{"formula": "Y2Ga3ScN6", "sg": "C2", "xc": "PET-MAD-S 1.6 (machine-learned potential)", "remark": "doubtful: the cell and its end members may not have kept one structure", "mixing energy relative to Y5ScN6 and Ga5ScN6 in the C2/m structure [meV per atom]": 92.00}